cubic ScLiSi (space group F4̄3m)
functional: r²SCAN
magnetic moment per atom: 0.00 μB/atom

luzonite-type Ga₃InP₄
functional: r2SCANh
magnetic moment per atom: 0.00 μB/atom

monoclinic Co₃NiTe₈ (space group P2/m)
functional: r²SCAN
magnetic moment per atom: 0.13 μB/atom

hexagonal GaAs₂O₆ (space group P6₃)
functional: r²SCAN
magnetic moment per atom: 0.00 μB/atom

Ti4RuO10 (space group P42/mnm)
functional: r²SCAN
magnetic moment per atom: 0.00 μB/atom

Pd3SnGe2 (space group Pnma)
functional: r²SCAN
magnetic moment per atom: 0.00 μB/atom

hexagonal Hf₁₂C₈As₅ (space group P6̄m2)
functional: r²SCAN
magnetic moment per atom: 0.00 μB/atom

monoclinic In₁₈GeSb₆S₃₅ (space group Pm)
functional: HSEsol
remark: the magnetic order is undecided
magnetic moment per atom: 0.03 μB/atom

CuNb2O6 (space group I222)
functional: r2SCAN+U
magnetic moment per atom: 0.00 μB/atom

Ti33GeSi14 (space group F222)
functional: r²SCAN
magnetic moment per atom: 0.00 μB/atom

monoclinic Sr₃GeI₂ (space group C2/m)
functional: r2SCAN+rVV10
magnetic moment per atom: 0.00 μB/atom

Pd2V5Mo2N6 (space group P3m1)
functional: r2SCAN+rVV10
magnetic moment per atom: 0.00 μB/atom

tetragonal CuBiPbO₂Se (space group P4/nmm)
functional: r2SCAN+rVV10
magnetic moment per atom: 0.00 μB/atom

Ba18Y11RhMo6O54 (space group P-1)
functional: r²SCAN
magnetic moment per atom: 0.00 μB/atom

trigonal BiBeSrH (space group P3m1)
functional: r²SCAN
magnetic moment per atom: 0.00 μB/atom

PdPt3Pb4 (space group P-62m)
functional: r²SCAN
magnetic moment per atom: 0.00 μB/atom